With PBEsol, we obtain for the Pt-Au compound Pt5Au4 (space group I4/mmm) a near-Fermi-level density of states (DOS, window half-width ≈ 0.4 eV) of 0.999 states/eV per atom. Calculations on the Ir-Ni-Ag compound IrNi6Ag5 (space group Immm) with r2SCAN yield a near-Fermi-level density of states (DOS, window half-width ≈ 0.4 eV) of 0.918 states/eV per atom, a spin polarisation of the electronic states near the Fermi level of -56.93 % and a largest on-site spin moment of 0.902 μ_B. Calculations on a neutral In interstitial in Ir4InSe8 (space group I-4m2) (26-atom cell) with PBEsol yield a near-Fermi-level density of states (DOS, window half-width ≈ 0.4 eV) of 0.164 states/eV per atom. Calculations on a neutral Ag-on-Se antisite in Ag3AsSe4 (space group P-43m) (32-atom cell) with HSE06 yield a near-Fermi-level density of states (DOS, window half-width ≈ 0.4 eV) of 0.127 states/eV per atom. With HSE06, we obtain for a neutral vacancy on the zirconium sublattice in scandium zirconium nitride (Sc4ZrN4) (space group I4/m) (supercell of 36 atoms) a near-Fermi-level density of states (DOS, window half-width ≈ 0.4 eV) of 0.257 states/eV per atom. With r2SCAN, we obtain for yttrium zirconium nitride (Y4ZrN5) (space group I4/m) a near-Fermi-level density of states (DOS, window half-width ≈ 0.4 eV) of 0.144 states/eV per atom. Calculations on neutral zinc on the nickel site in Sc-Ni-Zn compound ScNiZn3 (space group Pm-3m) (supercell of 30 atoms) with HISS yield a near-Fermi-level density of states (DOS, window half-width ≈ 0.4 eV) of 0.338 states/eV per atom. With r2SCAN, we obtain for antimony substituting for molybdenum in titanium vanadium molybdenum nitride (TiV2MoN4) (space group P3m1) (1 of 4 replaced) a near-Fermi-level density of states (DOS, window half-width ≈ 0.4 eV) of 0.422 states/eV per atom. With PBEsol, we obtain for cadmium osmium fluoride (CdOsF6) (space group R-3) a near-Fermi-level density of states (DOS, window half-width ≈ 0.4 eV) of 0.494 states/eV per atom and a spin polarisation of the electronic states near the Fermi level of -99.31 %. Calculations on neutral phosphorus on the platinum site (11-fold site) in platinum cadmium phosphide (Pt5CdP) (space group P4/mmm) (supercell of 28 atoms) with PBEsol yield a near-Fermi-level density of states (DOS, window half-width ≈ 0.4 eV) of 0.331 states/eV per atom. With rev-vdW-DF2, we obtain for a neutral Ba interstitial in BaNbAs (space group P4/nmm) (48-atom cell) a near-Fermi-level density of states (DOS, window half-width ≈ 0.4 eV) of 0.496 states/eV per atom. Calculations on CaPd4Ga6 (space group P-6m2) with r2SCAN+D3(BJ)-ATM yield a near-Fermi-level density of states (DOS, window half-width ≈ 0.4 eV) of 0.337 states/eV per atom. Calculations on carbon substituting for sulfur (site 2 of 2) in Y6As2PS3 (space group P-1) (1 of 9 replaced) with r2SCAN yield a near-Fermi-level density of states (DOS, window half-width ≈ 0.4 eV) of 0.260 states/eV per atom. Calculations on the Sr-Ir-Pt-Ga compound Sr2IrPt3Ga4 (space group P-4m2) with MVS yield a near-Fermi-level density of states (DOS, window half-width ≈ 0.4 eV) of 0.391 states/eV per atom. Calculations on thorium chromium sulfide (ThCrS3) (space group Pnma) with PBEsol (remark: not the ground state) yield a near-Fermi-level density of states (DOS, window half-width ≈ 0.4 eV) of 0.510 states/eV per atom, a spin polarisation of the electronic states near the Fermi level of -16.54 % and a largest on-site spin moment of 2.135 μ_B. With HSE06, we obtain for Ga substituting for B in AlB2-type ZrB2 (space group P6/mmm) (1 in 16) a near-Fermi-level density of states (DOS, window half-width ≈ 0.4 eV) of 0.094 states/eV per atom. Calculations on fluorine substituting for oxygen in niobium monoxide (space group Pm-3m) (1 of 12 replaced) with r2SCAN+D3(BJ)-ATM yield a near-Fermi-level density of states (DOS, window half-width ≈ 0.4 eV) of 0.443 states/eV per atom. With HSEsol, we obtain for neutral yttrium on the bismuth site in Y2Ge2Bi (space group P4/mbm) (supercell of 30 atoms) a near-Fermi-level density of states (DOS, window half-width ≈ 0.4 eV) of 0.417 states/eV per atom. With vdW-DF-cx, we obtain for tantalum manganese selenide (Ta2MnSe4) (space group P-1) a near-Fermi-level density of states (DOS, window half-width ≈ 0.4 eV) of 0.377 states/eV per atom and a largest on-site spin moment of 4.035 μ_B. Calculations on gallium substituting for silicon (site 1 of 2) in dizirconium silicide (space group P31m) (1 of 9 replaced) with r2SCAN+SOC yield a near-Fermi-level density of states (DOS, window half-width ≈ 0.4 eV) of 0.780 states/eV per atom. Calculations on Cu2SiSe3 (space group Imm2) with r2SCAN yield a near-Fermi-level density of states (DOS, window half-width ≈ 0.4 eV) of 0.114 states/eV per atom. With vdW-DF2, we obtain for barium substituting for lanthanum (12-fold site) in La-Sn compound La2Sn5 (space group P2/m) (1 of 8 replaced) a near-Fermi-level density of states (DOS, window half-width ≈ 0.4 eV) of 0.524 states/eV per atom. With PBEsol, we obtain for the Sc-Co-Rh-Sn compound ScCoRhSn (space group Pmmm) a near-Fermi-level density of states (DOS, window half-width ≈ 0.4 eV) of 0.579 states/eV per atom, a spin polarisation of the electronic states near the Fermi level of 10.36 %, an isotropic shear modulus μ (Hill approximation) of 52.49 GPa, an isotropic Young's modulus in the Voigt–Reuss–Hill (VRH) scheme of 141.6 GPa, a largest on-site spin moment of 0.661 μ_B and a ΔE_mix vs. P4/mmm ScCo2Sn and P4/mmm ScRh2Sn of 19.38 meV atom⁻¹. With r2SCAN+rVV10, we obtain for a neutral vacancy on the aluminum sublattice (site 2 of 5) in Ni-Cu-Al compound Ni2CuAl5 (space group R3m) (supercell of 32 atoms) a near-Fermi-level density of states (DOS, window half-width ≈ 0.4 eV) of 0.464 states/eV per atom. With PBEsol, we obtain for a neutral vacancy on the indium sublattice (next to 1 As and 3 Sb) in In4NAs2Sb (space group R3m) (supercell of 32 atoms) a near-Fermi-level density of states (DOS, window half-width ≈ 0.4 eV) of 0.268 states/eV per atom. Calculations on the Mn-Pd-Au compound MnPd14Au (space group P4/mmm) with HSE12s yield a near-Fermi-level density of states (DOS, window half-width ≈ 0.4 eV) of 0.494 states/eV per atom, a spin polarisation of the electronic states near the Fermi level of -62.15 % and a largest on-site spin moment of 4.566 μ_B. With BEEF-vdW, we obtain for NbCrC2 (space group P4/mmm) a near-Fermi-level density of states (DOS, window half-width ≈ 0.4 eV) of 0.534 states/eV per atom, a spin polarisation of the electronic states near the Fermi level of 41.18 % and a largest on-site spin moment of 2.173 μ_B. Calculations on the Pt-Ag-Cu compound PtAg2Cu3 (space group Pmmm) with HISS yield a near-Fermi-level density of states (DOS, window half-width ≈ 0.4 eV) of 0.243 states/eV per atom. Calculations on gallium substituting for zinc (3-fold site) in Sr-Pd-Zn compound Sr2PdZn5 (space group P21/m) (1 of 20 replaced) with r2SCAN yield a near-Fermi-level density of states (DOS, window half-width ≈ 0.4 eV) of 0.447 states/eV per atom. Calculations on a neutral vacancy on the chromium sublattice in tungsten chromium bismuth oxide (WCr2BiO8) (space group Cmmm) (supercell of 24 atoms) with PBEsol yield a near-Fermi-level density of states (DOS, window half-width ≈ 0.4 eV) of 0.269 states/eV per atom, a spin polarisation of the electronic states near the Fermi level of 71.80 %, a cell spin magnetic moment of 4.001 μ_B and a largest on-site spin moment of 1.885 μ_B. Calculations on strontium substituting for barium in barium gold antimonide (Ba2AuSb) (space group P4/mmm) (with 25% strontium) with revTPSS yield a near-Fermi-level density of states (DOS, window half-width ≈ 0.4 eV) of 0.374 states/eV per atom. With HSE06, we obtain for a neutral Ba vacancy in BaFeP (space group P4/nmm) (24-atom cell) a near-Fermi-level density of states (DOS, window half-width ≈ 0.4 eV) of 0.515 states/eV per atom.